Calculated properties

Crystal & System & Method & Remark & Result \\
\hline
α-cristobalite SiO₂(101) surface with a single-silanol density of 4.9 nm⁻² & reaction O-SiMe2(NMe2)* + O3 → O-SiMe(NMe2)(CH2-OOOH)* (oxidant's insertion; following O-H* + SiMe2(NMe2)2 → O-SiMe2(NMe2)* + HNMe2; the grafted Si is bonded to one O of the surface), 1.63 nm² supercell & HSE06-D3(BJ)//r2SCAN+rVV10 & not checked against measurements; an electron probably moves on adsorption; one determinant describes ozone poorly; the surface has already gained unpaired spins & activation barrier (from the adsorbed state) 0.82 eV \\
2×1 reconstruction of the Si₀.₅Ge₀.₅ (100) surface terminated with one hydrogen per dimerized atom & reaction Si-H* + AsH3 → Si-AsH2* + H2, surface cell area 1.22 nm² & rev-vdW-DF2//r2SCAN+rVV10 & r2SCAN+rVV10 missed its lab check on barriers; one random arrangement of the alloy & activation barrier (from the adsorbed state) 1.89 eV; transition-state energy (relative to the separated reactants) 1.68 eV \\
Si(110) slab with the remaining surface sites capped by H atoms & reaction Si2H5* + H* → SiH2* + SiH4(g) (elimination from an adsorbed fragment; the group's SiH3 leaves with the other site's H, and its Si atom bonds to that site) at two bonded surface atoms (Si-Si2H5 and Si-H), cell area 1.25 nm² & r2SCAN+rVV10 & not checked against measurements; a lower path may exist & activation barrier 2.88 eV; reverse barrier (from the adsorbed products) 1.36 eV \\
a-Si₃N₄ surface bearing 4.3 NH₂ groups and 4.3 NH groups per nm² & reaction ZrCp(NMe2)3 → ZrC11H23N3* (in which the surface's N-Si bond parts; ZrCp(NMe2)3 = (cyclopentadienyl)tris(dimethylamido)zirconium), surface cell area 1.16 nm² & rev-vdW-DF2//r2SCAN+rVV10 & r2SCAN+rVV10 missed its lab check on barriers; its edge-sharing tetrahedra may be unusually reactive; one patch of a glass that a learned potential made; the slab has a lower form & activation barrier (from the adsorbed state) 1.64 eV; transition-state energy (relative to the separated reactants) 0.66 eV \\
Ru(0001) with O adatoms occupying 25% of the hcp hollow sites in a (2×2) array & reaction Hf(NEtMe)4 → C12H31HfN4* + H* (by C-H scission, on the surface's metal atoms; Hf(NEtMe)4 = tetrakis(ethylmethylamido)hafnium), surface cell area 1.01 nm² & RPBE//r2SCAN+rVV10 & r2SCAN+rVV10 missed its lab check on barriers; crowded by its periodic images & activation barrier (from the adsorbed state) 0.13 eV; transition-state energy (relative to the separated reactants) 1.55 eV \\
α-phase Al₂O₃(0001) surface after hydroxylation, with an areal density of bridging OH of 15.3 nm⁻² & reaction O-AlMe2* + H2O2 → O-AlMe(OMe)* + H2O (oxidant's insertion; following O-H* + AlMe3 → O-AlMe2* + CH4; the grafted Al is bonded to one O and one OH of the surface), 1.37 nm² supercell & rev-vdW-DF2//r2SCAN+rVV10 & not checked against measurements & activation barrier (from the adsorbed state) 0.20 eV; transition-state energy (relative to the separated reactants) -0.51 eV; reverse barrier (from the adsorbed products) 4.08 eV; overall barrier (largest rise from any state to a later one, desorption included) 0.72 eV \\
amorphous HfO2 with 6.7 OH per nm² & reaction MoO2Br2 → MoO2Br* + Br*, 1.19 nm² cell & ωB97M-V//r2SCAN+rVV10 & r2SCAN+rVV10 missed its lab check on barriers; a lower path may exist; one patch of a glass that a learned potential made; other bonds change too; the saddle may be that of another motion & activation barrier (from the adsorbed state) 0.66 eV; transition-state energy (relative to the separated reactants) -1.38 eV \\
H/Si(001)-(2×1) with ε∥ = +1.5% & reaction Sn (second layer) + Si (top layer) → Sn (top layer) + Si (second layer) (direct exchange between the top two layers; the two bonded atoms swap places directly, with no adatom or vacancy to help), 2.44 nm² supercell & HSE06-D3(BJ)//r2SCAN+rVV10 with a ωB97M-V cluster correction & not checked against measurements & activation barrier 3.21 eV; reverse barrier 3.05 eV \\
clean GaN(101̄0) surface & etch step NF3(g) → 3 F (each on 1 Ga) + N (on 1 N), which frees N2 (NF3 breaking its N-F bond), cell area 0.99 nm² & RPBE//r2SCAN+rVV10 & not checked against measurements & activation barrier (from the adsorbed state) 0.12 eV; transition-state energy (relative to the separated reactants) 0.29 eV; reverse barrier 7.67 eV; overall barrier (largest rise from any state to a later one) 0.29 eV \\
Pt(111) with a terrace F coverage of 0.9 nm⁻² & etch step *PtF + *F → PtF2(g) (the Pt is an adatom, and takes F from the terrace), 1.07 nm² supercell & rev-vdW-DF2//r2SCAN+rVV10 & not checked against measurements; its electronic state is in doubt & activation barrier 0.23 eV \\